crystal, space group, system, method, result, expt.
BiGeO7Ru, P1, -, r2SCAN+rVV10, net spin moment 0.00 μB/atom, -
HfS5Zn3, P3m1, -, r2SCAN+rVV10, formation enthalpy -1.16 eV/atom, -
BaCO3, Pmmn, (101) surface, DFT-r2SCAN, surface energy per unit area 0.38 J/m², -
AuBiRb2(100) slab, Cmcm, -, r2SCAN+rVV10, ionization energy 1.83 eV, -
CoFe3Rh4, Im-3m, -, DFT-r2SCAN, incompressibility 215 GPa, -
GeTi5, Cmmm, -, DFT-r2SCAN, maximum atomic magnetic moment μ_max 0.74 μ_B; magnetization 0.00 T; absolute spin polarisation at the Fermi level 0.00 %, -
cubic F2Sr, Fm-3m, -, DFT-r2SCAN, crystal density 4.30 g/cc; decomposition energy (negative if stable) -872 meV/atom; cohesive energy (E_coh) 5.42 eV/atom, "density = 4.2 g/cm³, cohesive energy = 1534 kJ/mol (atomization energy of the solid, per formula unit)"
CaCuLi3S3, R3m, -, DFT-r2SCAN, average volume per atom 16.7 Å3/atom, -
Cs15Bi(PO4)4Se4, P1, (1-10) surface, DFT-r2SCAN, surface energy per unit area 0.18 J/m², -
BaO4Rh2, Fd-3m, -, DFT-r2SCAN, average volume per atom 13.9 Å3/atom, -
Si2VW, I4mm, -, DFT-r2SCAN, average volume per atom 15.4 Å3/atom, -
Gd2Ni2O5, P-1, -, r2SCAN+U, crystal density 7.45 g/cc; decomposition energy (negative if stable) 96 meV/atom, -
BCLi, P63/mmc, -, DFT-HSE06, computed bandgap 1.62 eV, -
Cr6Ge3Sb2SiTi6, P31m, -, PBEsol+DMFT at 600 K with a fixed double counting, magnetic-ion contribution to the states at the poorer edge of the DMFT gap (0 if there is no gap or a wide band sets it) 0.00 %, -
InRhRuSb4, P21/c, -, r2SCAN+rVV10, net spin moment 0.00 μB/atom, -
I2PtSr2, P-3m1, -, DFT-HSE06, computed bandgap 2.15 eV, -